Calculated properties

Task: estimate the r²SCAN result for orthorhombic MoAlSi in Fdd2.
Answer: unscreened intraband plasma energy 3.37 eV, minimum unscreened ħω_p over polarizations 2.95 eV, lowest plasmon frequency 20.31 eV, percentage of solar radiation absorbed by an opaque slab 55 %, VLT (10 nm film) 24 % and bandwidth of hyperbolic dispersion 0.00 eV